{"formula": "AlNi", "sg": "R-3m, rhombohedral", "xc": "r2SCAN meta-GGA", "density of states within about 0.2 eV of the Fermi level [states/eV per atom]": 0.376, "mean Fermi velocity [10⁵ m/s]": 6.687}
{"formula": "gamma-MoC", "case": "ε_[0001] = +0.5%, uniaxial", "xc": "DFT (PBE)", "lattice constant a [Å]": 2.914, "lattice constant c [Å]": 2.842, "density [g/cm³]": 8.578, "mean distance to the nearest neighbour [Å]": 2.202, "shortest distance from C to its first shell of neighbours [Å]": 2.202, "longest distance from C to its first shell of neighbours [Å]": 2.202, "measured": "unstrained MoC (γ, P-6m2): a = 2.898, c = 2.809 Å (x-ray diffraction); unstrained MoC (γ, hexagonal, P-6m2): density 8.7 g/cm³"}